aluminium nitride (#186), Ge substituting for Al at a c-type threading screw dislocation (TSD), screw dislocation, b = [0001], line parallel to b, lowest-energy core configuration found, 1 defect per 10.0 Å of dislocation length by r2SCAN (remark: not checked against measurements) => (+1/-1) transition level above the bulk valence band maximum for the defect at the dislocation core 2.27 eV, charge transition level ε(+1/-1) in the bulk, relative to the VBM 4.15 eV
boron monophosphide (#216), Mn_B substitutional defect at a 30° Shockley partial with B core, Burgers vector 1/6⟨112⟩, line along ⟨110⟩, glide plane (111), core structure: glide set, with its core atoms paired along the line, one defect per 12.8 Å of line by r2SCAN (remark: not checked against measurements) => (+1/0) transition level above the bulk valence band maximum for the defect at the dislocation core 0.72 eV, charge transition level ε(+1/0) in the bulk, relative to the VBM 0.31 eV, charge transition level ε(0/-1) in the bulk, relative to the VBM 0.86 eV
carborundum (#216), Si substituting for C at the core of the Si-core 90° Shockley partial, Burgers vector 1/6⟨112⟩, line along ⟨110⟩, glide plane (111), core structure: glide set, with the double-period reconstruction, one defect per 12.3 Å of line by r2SCAN (remark: not checked against measurements) => (+2/0) transition level above the bulk valence band maximum for the defect at the dislocation core 0.74 eV, charge transition level ε(+1/0) in the bulk, relative to the VBM 0.12 eV
GaP (F-43m), Ni on Ga's site at the P core of the Lomer edge dislocation, Burgers vector 1/2⟨110⟩, line along ⟨110⟩, glide plane (001), core structure: 5/7 ring, one defect per 15.4 Å of line by r2SCAN (remark: not checked against measurements; the crystal between the cell's cores is strongly sheared) => charge transition level ε(0/-1) in the bulk, relative to the VBM 0.47 eV, charge transition level ε(-1/-2) in the bulk, relative to the VBM 1.31 eV
indium monophosphide (#216), Mn substituting for In at the In-core 60° perfect dislocation, Burgers vector 1/2⟨110⟩, line along ⟨110⟩, glide plane (111), core structure: glide set, with a 5/7 ring and a single period, one defect per 16.7 Å of line by r2SCAN (remark: not checked against measurements; includes the potential of a charged line, which depends on the cell) => (0/-1) transition level above the bulk valence band maximum for the defect at the dislocation core 0.46 eV